Computed values

compound, space group, method, average volume per atom [Å³ per atom]
Rb2CuHgF6, "I4/mmm, no. 139", r2SCAN+U, 16
MgCoGaO4, P4122, r2SCAN+U, 10